Calculated properties

crystal, space group, case, method, remark, result
"tungsten-doped α-Ga₂O₃, R-3c, with W substituting for 1.56% of the Ga atoms (6.5×10²⁰ /cm³)", -, "periodic array of neutral dopants, at the undoped r2SCAN lattice, no spin-orbit coupling", TASK on r²SCAN geometries, not checked against measurements, doping-induced valence band edge shift (aligned at the host cores) -0.015 eV; spectral weight retained by the valence band edge 98 %; tungsten character of the valence band edge 0.1 %; VB edge exchange splitting (minority spin minus majority spin) 0.004 eV; ΔE_C on doping (host-core aligned) 0.042 eV; band-unfolding weight of the CBM state 99 %
"threefold-coordinated Si atom with one dangling bond and three O neighbours, near the interface between SiO₂ and Si₀.₅Ge₀.₅(001) strained to the Si lattice", -, "3.6 Å into the amorphous SiO2 from interface 2, total charge 0, reaction: Si-H + HCl → Si-Cl + H2", HISS, one path at one site in one model; not checked against measurements, activation barrier in the forward direction 1.85 eV
"γ-InSe in space group R3m with P on 6.25% of its Se sites, N(P) = 1.1×10²¹ cm⁻³", -, "bulk layered crystal, periodic array of neutral dopants, site beside 3 In (in its layer's lower half, along z), at the undoped r2SCAN+rVV10 lattice, site symmetry 3m, no spin-orbit coupling", HSE06 on r²SCAN+rVV10 geometries, "not checked against measurements; another form is close in energy, and other methods may prefer it", P p level center in the VB relative to the VBM -1.23 eV; bottom of the P p level in the valence band (above the valence band edge) -1.30 eV; top of the P-p-derived valence-band states above the valence band maximum -1.04 eV; P p-level occupancy in the valence band 100 %; share on P of the P p level in the valence band 31 %
amorphous In-Ga-Zn-O (In:Ga:Zn = 1:3:2), -, "Zn atom (bonded to 4 O; 3.07 Å from the defect) at an O vacancy (charge +2; the missing O was bonded to 1 In, 2 Ga and 1 Zn; nearest metals In at 2.1 Å, Zn at 2.3 Å, Ga at 2.4 Å, Ga at 2.4 Å and In at 2.8 Å)", r²SCAN, "not checked against measurements; a learned potential made the glass; without the cell's charged background, about 0.2 eV higher per unit of positive charge; with the core hole its sign may differ", initial-state Zn 1s core-level binding energy shift relative to the Zn average in the defect-free film 0.19 eV; initial-state ΔBE(Zn 1s) vs. the same atom without the defect 0.01 eV
aqueous cleavage of the Al-O bond of Al(OH)2(H2O)-OSi(OH)3 (a cluster model of a silicate of Al) by two HF, -, "3 further explicit waters, etchant at 1 mol/L, its parts already together, a path on which the metal first binds the new group", r²SCAN-D4/SMD//B3LYP-D4, "this method missed its lab check; includes the metal's uptake of water; the metal may hold too few waters; forms with a further bridge, which can be much lower, were left out", Gibbs free energy of the reactant complex relative to the separated reactants at 25 °C -46.0 kJ/mol
ordered Hf₀.₅Zr₀.₅O₂, "Pc, #7", "aluminum–gallium complex (AlHf–GaHf), polar orthorhombic phase, Hf and Zr in alternate (001) planes, charge -1, spin 1/2, about C1 symmetry, nucleus: O with 1 Al at 1.85 Å and 1 Zr at 2.22 Å, with the most spin", PBEsol on HSE06 geometries, this charge is never the stable one, isotropic ¹⁷O hyperfine constant A_iso -28.7 MHz; A_dip(¹⁷O) (A∥ = A_iso + 2A_dip) -92.2 MHz; quadrupolar coupling constant χ of oxygen-17 -9.30 MHz; net spin within the atom's Voronoi cell 0.605 electrons
Bi_4 cluster adsorbed on Ir(111), -, "lowest form found, unreacted with the surface", RPBE, the same calculation in r2SCAN+rVV10 missed its lab check, "energy per atom to break the cluster up completely into isolated adatoms on the surface -0.16 eV; energy cost of splitting off one atom as an isolated adatom -0.32 eV; per-atom atomization energy of the supported cluster, to free atoms and the bare surface 3.48 eV; energy cost of dividing into two surface-bound clusters with 2 and 2 atoms -0.44 eV"
Si₂CN₄ (silicon carbodiimide nitride), "Aea2, #41", "lead dopant on a silicon site (PbSi), with the pure elements as reservoirs", rev-vdW-DF2 with HSE06 band edges, not converged with the cell's size; not checked against measurements, formation energy with the Fermi level at midgap 5.10 eV; ground-state defect charge for E_F − E_V = E_g/2 -2 e
hydrogen-covered Si(001) with a (2×1) reconstruction, -, "reaction GeH3SiH3(g) + H* → SiH3* + GeH4(g) (exchange with a surface group; the molecule's Si atom gives one of its own H atoms to the leaving group, and takes the surface's) at a surface Ge atom next to Si, 2.36 nm² cell", transition-state theory on HSE06-D3(BJ)//r²SCAN+rVV10 with a ωB97M-V cluster correction, not checked against measurements, base-10 logarithm of the forward reaction rate constant (s⁻¹) from the adsorbed complex at 800 °C 3.5; base-10 logarithm of the forward reaction rate constant (s⁻¹) from the adsorbed complex at 1000 °C 5.0
amorphous In-Ga-Zn oxide (In:Ga:Zn = 2:1:1), -, "O atom (bonded to 3 In and 1 Zn; 2.71 Å from the defect) at an O vacancy with one H 2.3 Å away (charge -1; as H on metal; the missing O was bonded to 1 In, 1 Ga and 1 Zn; the metals nearest to the vacant site are Ga at 1.6 Å, In at 1.8 Å, Zn at 2.6 Å, Zn at 2.9 Å and Ga at 3.4 Å)", r²SCAN, "not checked against measurements; a learned potential made the glass; metals trap two of the electrons, and in HSE06 such forms are almost never as stable as charge +1; without the cell's charged background, about 0.2 eV higher per unit of positive charge; with the core hole its sign may differ", initial-state O 1s core-level binding energy shift relative to the O average in the defect-free film -0.20 eV; initial-state ΔBE(O 1s) vs. the same atom without the defect -0.23 eV
tetragonal strontium titanate, -, "aluminum–hydrogen complex (Al_{Ti}–Hᵢ), charge 0, C1 but nearly Cs symmetry, local vibrational mode: the 2nd highest of 3, a bend or wag of H across its bond to O", HSE06 at r²SCAN's lattice, the perfect host has unstable modes in r2SCAN, ν_harm 979 cm^-1
cubic diamond (carbon), -, "divacancy (V2) (VC–VC), charge -1, spin 1/2, about Cs symmetry, nucleus: C with 3 C at 1.49 to 1.51 Å, 3.04 Å from the atom with the most spin, mean of 2 alike", PBEsol on HSE06 geometries, may be spin-contaminated, isotropic ¹³C hyperfine coupling constant -98.1 MHz; axial component b of the carbon-13 hyperfine tensor (A∥ = a + 2b) -26.3 MHz; net spin within the atom's Voronoi cell -0.246 electrons
WC (tungsten carbide), "P6̄m2, #187", "WC-type structure, under a constant hydrostatic tension of 2 GPa, in tension along [0001], other stresses relaxed, stress and strain counted from the hydrostatic state", r²SCAN, not checked against measurements; in r2SCAN an instability sets in before the peak, tensile σ_ideal (first true-stress peak) 110.0 GPa; engineering tensile strain at peak stress 27.5 %
F-decorated V_N near the interface between Si₃N₄ and the polar GaN surfaces, -, "1.4 Å into the GaN from interface 1, the Ga face, (0001), of GaN against Si3N4", TASK, one site in one model; the same calculation in HSE06 missed its lab check, defect transition level (+2/0) above E_V of GaN 2.34 eV
amorphous In-Ga-Zn-O (In:Ga:Zn = 1:4:1), -, "O atom (bonded to 2 Ga and 1 Zn; 2.85 Å from the defect) at an O vacancy holding one H (charge -1; as H on metal; the missing O was bonded to 1 In and 2 Ga; nearest metals In at 1.7 Å, Ga at 1.9 Å, Ga at 1.9 Å, Ga at 3.2 Å and Ga at 3.6 Å)", LAK on r²SCAN geometries, "such values missed their lab check; a learned potential made the glass; metals trap two of the electrons, and in HSE06 such forms are almost never as stable as charge +1; the sign means little, as η is near 1", ¹⁷O C_Q 4.61 MHz
gas-phase ligand exchange Ir(hfac)(CO)2 + BH3 → IrH(CO)2 + BH2OC(CF3)(CHC(CF3)(O)), -, hfac: hexafluoroacetylacetonate, r²SCAN-D4//ωB97X-D3(BJ), not checked against measurements, "TS enthalpy at 298 K relative to separated reactants (singlet pathway, step 2 of 2) -41.8 kJ/mol"
Si(100)-(2×1)-H phase with all dimers doubly occupied as H–Si–Si–H, -, "band of the C-C stretch of CH bonded to two C (mixed with the bend of CH bonded to two C; the 3rd highest in wavenumber of 4 such; one mode per cell) at the reacting site after the step Si-H* + SiPh(OMe)3 → Si-SiPh(OMe)2* + MeOH, 1.2 nm² cell", rev-vdW-DF2, the product may have lower forms, ν̃_harm 1294 cm^-1
alpha-quartz germanium dioxide, "P3₁21, #152", "hafnium–nitrogen complex (HfGe–NO), charge +1, spin 1, about C1 symmetry, nucleus: N with 1 Ge at 1.90 Å and 1 Hf at 2.35 Å, part of the defect and with the most spin", HSE06, -, principal component of A(¹⁴N) with the smallest absolute value -21.7 MHz; intermediate-magnitude principal value of the ¹⁴N hyperfine tensor 44.8 MHz; principal ¹⁴N hyperfine coupling constant of largest magnitude 45.4 MHz; core contribution to A_iso(¹⁴N) -45.3 MHz
rutile SnO2, P42/mnm, "Nb on Sn's site next to Zn on Sn's site, charge +1, spin 1, about C1 symmetry, nucleus: Sn with 6 O at 2.03 to 2.08 Å, 4.7 Å from the atom with the most spin", HSE06, the isotropic part lacks core polarization, ¹¹⁹Sn isotropic hyperfine parameter 11.3 MHz; anisotropic part (A∥ − a)/2 of the ¹¹⁹Sn hyperfine interaction 0.19 MHz
2H-aluminum nitride, -, "molybdenum dopant on an aluminum site (MoAl), charge -1, spin 2, about C1 symmetry, nucleus: Al with 4 N at 1.86 to 1.91 Å, 3.13 Å from the atom with the most spin", r²SCAN on HSE06 geometries, the isotropic part lacks core polarization, ²⁷Al Fermi contact coupling A_iso 6.43 MHz; axial part b of the aluminum-27 hyperfine interaction (A∥ = A_iso + 2b) 0.45 MHz
near-interfacial Cl_i defect in an a-Al₂O₃/a-InGa₃Zn₂O₈ stack, -, "1.3 Å into the amorphous InGa3Zn2O8 from interface 2, bonded to 1 Ga + 1 In + 1 Zn at charge +1, bonded to 1 Ga + 1 Zn at charge -1, Fermi level at the VBM of amorphous InGa3Zn2O8, against Cl2 molecules", HISS, one site in one model; includes a wider rearrangement of the stack; the defect moves or rebonds away from this site; not converged with the cell's size; not checked against measurements, formation energy for a defect charge of +1 -1.41 eV
HfO₂/SiO₂/Si(110), -, O atom (bonded to 1 H at 0.97 Å and 3 Hf at 2.19 to 2.37 Å; bonded to the added H; 1.1 Å into the amorphous HfO2 from the SiO2/HfO2 interface nearest the channel's lower face) at interstitial H (charge +1; 1.2 Å into the amorphous HfO2 from the SiO2/HfO2 interface nearest the channel's lower face) in a stack, HSE06 ΔSCF, atoms' shifts narrowly missed their lab check; one small model of the interface; includes this model's interface dipole, shift in the oxygen 1s binding energy from its average in the interior of the amorphous SiO₂ on the channel's upper face in the structure without the defect 1.10 eV
α-cristobalite SiO2(101) with 4.9 single silanols per nm², -, "Zr atom (in C6H18N3Zr; bonded to 3 N, and to 2 O of the surface) of the adsorbed product of the step O-Zr(NEtMe)3* + NH3 → O-Zr(NH2)(NEtMe)2* + HNEtMe (earlier: Zr(NEtMe)4 binds at O-H and loses NEtMe as HNEtMe), coverage 0.61 per nm²", PBEsol ΔSCF on r²SCAN+rVV10 geometries, not checked against measurements; the product may have lower forms; less sure for a transition metal in a compound, core-level Zr 3d5/2 binding-energy shift (relative to Zr bonded to 4 N in gaseous Zr(NEtMe)4) 1.02 eV
pristine RuAl(110), -, "ordered monolayer of the phosphonic acid C7H9O3P (R-PO(OH)2 → RPO3H* + ½ H2, R = benzyl), 3.19 molecules per nm², 2 per cell", optB88-vdW on rev-vdW-DF2 geometries, not checked against measurements; r2SCAN+rVV10's magnetism here may be an artefact, "average reaction energy per adsorbate (uncoated surface and gas as reference, negative = favourable) -2.63 eV"
alpha-alumina, -, "calcium–copper complex (Ca_{Al}–Cuᵢ), charge +1, spin 1/2, about C1 symmetry, nucleus: O with 1 Cu at 1.86 Å, 3 Al at 1.87 to 2.08 Å and 1 Ca at 2.31 Å, 1.86 Å from the atom with the most spin", HSE06, -, isotropic ¹⁷O hyperfine constant A_iso -37.6 MHz; A_dip(¹⁷O) (A∥ = A_iso + 2A_dip) -19.6 MHz; quadrupolar coupling constant χ of oxygen-17 -2.85 MHz; asymmetry parameter η 0.52; net spin within the atom's Voronoi cell 0.105 electrons; s-projected spin magnetization within the atom's PAW sphere 0.005 electrons
RhSi, Pnma, "Au migration by the vacancy mechanism, on Si's site, paired with a vacancy of Si, axes b < a < c", optB86b-vdW on r²SCAN geometries, not checked against measurements, "E_b(solute–vacancy), with E_b > 0 for attraction 0.52 eV"
HfO2, Pca21, "C on O's site next to interstitial H, charge 0, spin 1/2, on the O site with 3 Hf at a mean 2.10 Å, about C1 symmetry, nucleus: Hf with 6 O at 2.07 to 2.22 Å, 1 C at 2.14 Å and 1 H at 2.55 Å, 2.14 Å from the atom with the most spin", HSE06, this charge is never the stable one; the electron may be partly the host's own; the isotropic part lacks core polarization, A_iso(¹⁷⁷Hf) -26.2 MHz; dipolar ¹⁷⁷Hf hyperfine coupling constant T (A∥ = a_iso + 2T) 1.16 MHz
Al adatom on Rh(100), -, -, r²SCAN+rVV10, this method missed its lab check on metal adatoms; the program warned about an electronic state, atomic adsorption energy with respect to the isolated atom (negative means binding) -5.533 eV
N₂H₄ on Cp-precovered Ru(101̄5) (1.8 Cp/nm²), -, 1.69 nm² cell, optB88-vdW//rev-vdW-DF2, the same calculation in rev-vdW-DF2 missed its lab check on clean surfaces, energy of adsorption (negative = exothermic) -1.66 eV
an interstitial N2 molecule in amorphous Ga-Zn oxide (Ga:Zn = 1:5), -, "at a site beside a void where it rests at charge 0 as an N2 molecule, with N bonded to no metal, and N bonded to Zn at 2.44 Å, Fermi level at the conduction band minimum, against N2 gas", HSE06, a learned potential made the glass; not checked against measurements; without dispersion; one site in one model, energy of formation for charge state 0 1.50 eV
HfSiO4, I41/amd, "La on Hf's site next to interstitial H, charge 0, C1 symmetry, local vibrational mode: the 2nd highest of 4, a bend or wag of H across its bond to O", r²SCAN, -, harmonic isotopic shift on replacing ¹⁶O with ¹⁸O at a site 0.99 Å from the defect's H -3.3 cm^-1
cubic boron arsenide, "F4̄3m, #216", "lithium dopant on a boron site (LiB), with the pure elements as reservoirs", r²SCAN with HSE06 band edges, not checked against measurements, formation energy with the Fermi level at midgap 1.96 eV; ground-state defect charge for E_F − E_V = E_g/2 -1 e